Crystal & Case & Method & Remark & Result \\
\hline
amorphous InGaZnO4 (cooled at 270 K/ps) & Ga atom (bonded to 4 O at 1.81 to 1.89 Å), defect-free, quenched sample 3 & r²SCAN & such values missed their lab check; a learned potential made the glass & ⁷¹Ga quadrupolar coupling constant C_Q 14.8 MHz; EFG asymmetry parameter η 0.66 \\
amorphous Ga2O3 & Ga atom (bonded to 4 O; 3.82 Å from the defect) at an O vacancy holding one H (charge +1; as H on metal; the missing O was bonded to 4 Ga; nearest metals Ga at 1.8 Å, Ga at 2.1 Å, Ga at 2.2 Å, Ga at 2.3 Å and Ga at 3.4 Å) & LAK on r2SCAN geometries & such values missed their lab check; a learned potential made the glass & ⁷¹Ga quadrupolar coupling constant C_Q 23.9 MHz \\
amorphous In-Ga oxide (In:Ga = 1:1) & Ga atom (bonded to 4 O; 2.88 Å from the defect) at interstitial H (charge +1; as a hydroxyl; nearest metals In at 2.6 Å, In at 2.7 Å, Ga at 2.8 Å, In at 2.8 Å and Ga at 2.9 Å) & r²SCAN & such values missed their lab check; a learned potential made the glass; the sign means little, as η is near 1 & ⁷¹Ga quadrupolar coupling constant C_Q 17.4 MHz; EFG asymmetry parameter η 0.96 \\
amorphous gallium zinc oxide with an atomic Ga:Zn ratio of 1:5 & Ga atom (bonded to 4 O at 1.81 to 1.93 Å), no defects, quench #2 & r²SCAN & such values missed their lab check; a learned potential made the glass & ⁷¹Ga quadrupolar coupling constant C_Q -15.4 MHz; EFG asymmetry parameter η 0.29 \\